First-principles data

[MGGAC] SnHf2SSe5 [P3m1], (0001) plane strained biaxially by +1%: mh* (harmonic average over directions) = 0.346 mₑ
[SCAN+rVV10] AuS2I [C2221] (remark: doubtful): mh* (harmonic average over directions) = 0.595 mₑ
[rev-vdW-DF2] GeO2 [P21/c] (remark: doubtful): mh* (harmonic average over directions) = 7.959 mₑ
[PBEsol+D3(BJ)] H3PS4 [Cm]: mh* (harmonic average over directions) = 1.490 mₑ
[rev-vdW-DF2] PtSnSe3 [C2/m]: mh* (harmonic average over directions) = 1.297 mₑ
[HSE06+D3] C16H24Cl4CuN2 [C2] (remark: doubtful): mh* (harmonic average over directions) = 6.142 mₑ
[DFT (PBEsol)] Pb2ZnMgP4O16 [C2/m], using the MgZnSn2P4O16 cell parameters: mh* (harmonic average over directions) = 1.869 mₑ
[r²SCAN+rVV10] Sc2BaB2O7 [Cmcm]: mh* (harmonic average over directions) = 2.387 mₑ
[DFT (PBEsol)] GeS2 [I-42d], under biaxial strain of +2% in the (100) plane, other dimensions fixed (remark: doubtful): mh* (harmonic average over directions) = 0.603 mₑ
[vdW-DF2] monoclinic CBr4 [C2/c], pressurized to 2 GPa: mh* (harmonic average over directions) = 4.581 mₑ
[vdW-DF-cx] N [Immm] (remark: doubtful): mh* (harmonic average over directions) = 4.133 mₑ
[PBEsol+D3] AlCuS2 [P4_2/m]: mh* (harmonic average over directions) = 1.090 mₑ; vs lab value: AlCuS2 (I-42d): hole mass = 1.1 m_e (single crystal, heavy holes, topmost valence band V1, from exciton translation mass 1.0-1.3, exciton reflectivity analysis)
[r2SCAN meta-GGA] Mg2ZnHgTe4 [Aem2]: mh* (harmonic average over directions) = 0.310 mₑ, total energy with respect to the Pm-ordered phase = 0.515 meV atom⁻¹
[rVV10] CH7In3O [P-1]: mh* (harmonic average over directions) = 1.195 mₑ, G_VRH = 4.61 GPa, Young's modulus (Voigt–Reuss–Hill average) = 11.78 GPa, Poisson's ratio (Voigt–Reuss–Hill average) = 0.278
[DFT-LDA] Sn4AtI7 [Cm], on the lattice of Pb4AtI7: mh* (harmonic average over directions) = 0.632 mₑ
[mTASK] CdNa2Br4 [Cmmm], uniaxial [001] strain of -1.5% (remark: doubtful): mh* (harmonic average over directions) = 1.790 mₑ